With r²SCAN, we obtain for GaPd2SbZr2 in I-42d, no. 122 (at 600 kelvin) a 50% thermal conductivity accumulation frequency at 100 nm grain size of 79 cm^-1 and a 90% thermal conductivity accumulation frequency at 100 nm grain size of 141 cm^-1.

With r²SCAN+U and HSE06, we obtain for Cl3FeK in Pnma, no. 62 a clamped-ion dielectric permittivity ε(∞) of 2.93, a vibrational part of the static dielectric constant of 3.86, a refractive index of 1.71, a n_max − n_min of 0.043, an optical reflectivity at photon energies below Eg of 0.069 and a high-frequency polarizability α∞ of 11.2 Å³ per formula unit.